Computed values

triclinic Be2OsC6N6 (P1) was studied in r2SCAN+rVV10, where its εs equals 6.